Calculated properties

[MS0] LaYSc6 (P-6m2, #187), neutral scandium vacancy defect (v_{Sc}) (site 2 of 2), 24-atom simulation cell, with respect to the elemental phases (remark: doubtful: it includes the strain energy of another functional's geometry): formation enthalpy = 1.45 eV
[PET-OMat-S (machine-learned potential)] LaFe2Si (R3m, #160), neutral iron vacancy defect (v_{Fe}) (site 2 of 2), 32-atom simulation cell, with respect to the elemental phases: formation enthalpy = 1.63 eV
[PET-OMAD-S (machine-learned potential)] Mg2LaSi2 (I4/mmm, #139), neutral lanthanum-on-magnesium antisite (La_{Mg}), 25-atom simulation cell, with respect to the elemental phases: formation enthalpy = 0.51 eV
[LDA] MgZn2O3 (P-3m1, #164), neutral zinc vacancy defect (v_{Zn}), 24-atom simulation cell, with respect to the elemental phases (remark: doubtful: it includes the strain energy of another functional's geometry): formation enthalpy = 5.03 eV
[HSE06] Ta2W5MoN8 (P1, #1), neutral nitrogen vacancy defect (v_{N}) (site 3 of 8), 32-atom simulation cell, with respect to the elemental phases (remark: doubtful: it includes the strain energy of another functional's geometry): formation enthalpy = -0.51 eV
[r2SCAN] Hf3CN2 (P-1, #2), neutral nitrogen-on-carbon antisite (N_{C}), 24-atom simulation cell, with respect to the elemental phases: formation enthalpy = -1.36 eV
[r2SCAN] EuGe2-type barium disilicide, neutral barium vacancy defect (v_{Ba}), 27-atom supercell, Ba-rich conditions: formation enthalpy = 2.61 eV
[PBEsol] Ba2UNiO6 (Fm-3m, #225), neutral uranium vacancy defect (v_{U}), 40-atom simulation cell, with respect to the elemental phases (remark: doubtful): formation enthalpy = 12.77 eV
[MACE-MPA-0+D3(BJ) (machine-learned potential)] Mo3SnS5Se3 (P3m1, #156), neutral tin-on-sulfur antisite (Sn_{S}) (site 1 of 5), 36-atom simulation cell, with respect to the elemental phases: formation enthalpy = 2.39 eV
[PET-OMat-S (machine-learned potential)] Ru6IrAg (P4/mmm, #123), neutral ruthenium-on-silver antisite (Ru_{Ag}), 32-atom simulation cell, with respect to the elemental phases: formation enthalpy = -1.98 eV
[r2SCAN] Co3Pt2Cu3 (Pmmm, #47), neutral platinum vacancy defect (v_{Pt}) (next to 4 Co and 8 Cu), 32-atom simulation cell, with respect to the elemental phases (remark: doubtful: it includes the strain energy of another functional's geometry): formation enthalpy = 1.97 eV
[HSE06] SnGeSi6 (Amm2), neutral Ge vacancy, 64-atom cell, from the pure elements (remark: doubtful: it includes the strain energy of another functional's geometry): formation enthalpy = 3.99 eV